DFT results

Q: What does DFT (r2SCAN) give for interstitial O at the coincidence interface of Al3Sc(111) with O-terminated α-quartz SiO2(0001) (1 solute per 0.87 nm², 3:4 surface unit cell match, twist angle 30°, SiO2 strain 1.7% and 1.7%) (remark: not checked against measurements; an idealized interface, with no sites tried inside the SiO2; the partner has distorted; a lower structure may exist)?
A: The segregation energy from an interstitial site in bulk Al3Sc (negative if bound) (most stable site) is -2.17 eV.

Task: estimate the RPBE result for interstitial F at the Al3Sc(111)/Ti-terminated TiN(111) coincidence interface (1 solute per 0.87 nm², 1:4 surface unit cell match, twist angle 0°, TiN strain -3.4% and -3.4%) (remark: not checked against measurements; an idealized interface, with no sites tried inside the TiN).
Answer: segregation energy from an interstitial site in bulk Al3Sc (negative if bound) (most stable site) -0.44 eV

Task: estimate the DFT-PBEsol result for interstitial B at the Σ5 (310)[001] symmetric tilt grain boundary in L12 Al3Sc (solute coverage of one atom per 1.06 nm²) (remark: not checked against measurements).
Answer: segregation energy from an interstitial site in bulk Al3Sc (negative if bound) (most stable site) -1.01 eV

Task: estimate the DFT (r2SCAN) result for the B interstitial at the coincidence-lattice interface between Al3Sc(111) and Ru(0001) (most strongly binding interstitial site, one solute atom every 0.87 nm², supercell of 3:13 surface cells, 16.1° in-plane rotation, 2.7% and 2.7% strain on the Ru side) (remark: not checked against measurements; an idealized interface, with no sites tried inside the Ru).
Answer: segregation energy from an interstitial site in bulk Al3Sc (negative if bound) -1.38 eV